Simulation summary

Calculations on CH3CH2O adsorbed on Ru(0001) precovered with 1.9 chd per nm² (1.59 nm² cell, chd: 1,3-cyclohexadiene) with optB88-vdW//rev-vdW-DF2 (remark: the same calculation in rev-vdW-DF2 missed its lab check on clean surfaces; the clean surface's cell may differ in width) yield an adsorption energy difference from the bare surface (positive if weaker) of 0.13 eV.
Calculations on HCOOH on Cp-precovered Mo(110) (2.3 Cp/nm²) (1.75 nm² of surface per periodic cell) with optB88-vdW//rev-vdW-DF2 (remark: the same calculation in rev-vdW-DF2 missed its lab check on clean surfaces; the clean surface's cell may differ in width) yield an adsorption energy difference from the bare surface (positive if weaker) of 0.00 eV.
Calculations on HCOO* on Rh(111) bearing 2.5 pre-adsorbed N,N′-dimethylacetamidinate (Me-amd) ligands per nm² (1.57 nm² cell, Me-amd: N,N'-dimethylacetamidinate) with r²SCAN+rVV10//rev-vdW-DF2 (remark: the same calculation in rev-vdW-DF2 missed its lab check on clean surfaces; the slab's lower magnetic state isn't used; the clean surface's cell may differ in width) yield an adsorption energy difference from the bare surface (positive if weaker) of -0.12 eV.